Computed values

| formula | space group | system | method | remark | result |
|---|---|---|---|---|---|
| MgCdZnO3 | P3m1 | - | DFT-PBEsol | doubtful | average ε∞ 5.077 |
| Sn2Ge2SeTe3 | Pm | sheet, 2 layers | HSE06@PBE | doubtful: the step to a band edge, which was taken from another method's bands, may not hold here | calculated bandgap 0.38 eV |
| GeC5 | P3m1, #156 | (11-20) surface, 8.3-Å-thick slab | DFT (LDA) | - | calculated bandgap 0.50 eV |
| ordered Zr0.75Ti1.25N | Amm2, #38 | - | PET-OMat-S (machine-learned potential) | - | mean atomic volume 13.9 A^3/atom |
| MoReS4 | C2/m, #12 | - | PBE+D3(BJ) | - | average spacing between adjacent layers 6.019 angstrom |
| SiGe | P-3m1 | As substituting for Ge (next to 4 Si), 1 in 16 | DFT-PBEsol | - | cell parameter a 3.929 angstrom; c-axis length 12.82 angstrom; average distance from the dopant site to its 4 nearest neighbors 2.441 angstrom; volume change per atom 0.089 % |
| PtSeTe | P-3m1, #164 | (10-10) surface, 17.0-Å-thick slab | DFT-PBE | - | electronic DOS in a window of about ±0.2 eV centered on the Fermi energy 0.425 states/eV per atom |
| Zn3CdS2Se2 | Fmm2, #42 | - | DFT-PBE | - | mean atomic volume 23.2 A^3/atom |